Simulation summary

Crystal & Space group & Functional & Remark & ΔE$_{mix}$ vs. Cm Al$_{4}$PAs$_{3}$ and Cm Al$_{4}$PSb$_{3}$ [meV/atom] \\
\hline
ordered AlP$_{0.25}$Sb$_{0.5}$As$_{0.25}$ & Cm & DFT-LDA & doubtful: it includes the strain energy of another functional's geometry & 6.680 \\